First-principles data

Formula, Space group, Method, ε∞ (r2SCAN), expt.
CaBeSiO4, I-4, r²SCAN, 2.74, -
Rb2HgSiS4, I-42m, r²SCAN, 4.28, -
monoclinic potassium chlorate, P21/m, r²SCAN, 2.24, -
baddeleyite-type niobium oxynitride, -, r²SCAN, 9.36, -
La2PCl3, Pn-3m, r²SCAN, 6.73, -
Rb2MgHfS4, C2, r²SCAN, 3.35, -
potassium tellurite, P-3, r²SCAN, 2.71, -
KLuP2S6, Fdd2, r²SCAN, 3.67, -
K4MgTe3O12, R-3m, r²SCAN, 3.24, -
GaAlAs2, R3m, r²SCAN, 9.75, -
alpha-calcium pentafluoroaluminate, -, r²SCAN, 1.96, -
Ag2SnTe2, P-3m1, r²SCAN, 21.84, -
BiSiS3, R-3, r²SCAN, 7.87, -
KMgAs, P4/nmm, r²SCAN, 5.88, -
Ca2AsCl, R-3m, r²SCAN, 5.24, -
mercuric chloride, Pnma, r²SCAN, 3.66, -
La3SbTe3, R3c, r²SCAN, 13.07, -
magnesium selenide, P42/mnm, r²SCAN, 4.08, "MgSe (rock salt, Fm-3m): electronic permittivity 5.9"
Li2SnSe3, P-31m, r²SCAN, 8.25, -
TlBi3O4Br4, Amm2, r²SCAN, 6.51, -
PbPtF6, R-3m, r²SCAN, 3.22, -
kuksite (Pb3Zn3(TeO6)(PO4)2), -, r²SCAN, 3.74, -
Li2BaSnS4, I-42m, r²SCAN, 4.57, -
CsSn2Cl5, I4/mcm, r²SCAN, 3.78, -
Cs2Sr(O2)2, I-42d, r²SCAN, 3.03, -
BiSbS2Cl2, Pmc21, r²SCAN, 6.85, -
silver bromide, P-3m1, r²SCAN, 4.96, AgBr (Fm-3m): electronic permittivity 4.6 (from n squared)
NaCl-type cesium fluoride, -, r²SCAN, 2.29, electronic permittivity 2.17 (low temperature)
Sr2BrCl3, Pn-3m, r²SCAN, 2.88, -
SrCaZn4N4, P-3m1, r²SCAN, 7.16, -
Sr2CuO2Br, R-3m, r²SCAN, 3.64, -
Rb2NaInBr6, Fm-3m, r²SCAN, 3.04, -